DFT results

Q: What does PBE+D3(BJ) give for CdCl2 in No. 166?
A: The mean electron mass is 0.37 m_e.

Q: What does PBE give for Ge2SeS3 in No. 5?
A: The mean electron mass is 0.71 m_e.

Task: estimate the LDA result for PbV2O6 in No. 12 (remark: doubtful).
Answer: mean electron mass 6.07 m_e

Task: estimate the rev-vdW-DF2 result for Ge2SeTe in No. 11.
Answer: mean electron mass 0.22 m_e

Q: What does r2SCAN give for SnGe2SiO8 in No. 6?
A: The mean electron mass is 0.28 m_e.

Q: What does LDA give for MnTiI6 in R3 (remark: doubtful: the gap is so narrow that the bands may be inverted)?
A: The mean electron mass is 0.74 m_e.

Task: estimate the r2SCAN result for LaLuO3 in No. 11.
Answer: mean electron mass 1.29 m_e

Q: What does PBEsol give for SnSi3Ge2N8 in No. 6?
A: The mean electron mass is 0.37 m_e.

Task: estimate the PBEsol result for LaY5Al2O12 in No. 8.
Answer: mean electron mass 0.50 m_e

Task: estimate the revPBE result for Be4Zn6Se3STe6 in No. 6.
Answer: mean electron mass 0.15 m_e

Task: estimate the revTPSS result for TiSnGe4O12 in No. 5.
Answer: mean electron mass 0.49 m_e

Task: estimate the PBE result for Zr4Co4Bi3Sb in P-43m.
Answer: mean electron mass 1.66 m_e

Task: estimate the PBEsol result for InGa2Al3As2P4 in No. 1 (remark: doubtful).
Answer: mean electron mass 0.35 m_e

Task: estimate the r2SCAN result for Mg2Zn3CdO6 in No. 8.
Answer: mean electron mass 0.23 m_e

Q: What does optB88-vdW give for an ultrathin sheet of PdSeO3 in No. 11 (1 ML)?
A: The mean electron mass is 1.93 m_e.

Q: What does BLYP+D3 give for Cs3SnPb2I9 in No. 164?
A: The mean electron mass is 0.15 m_e.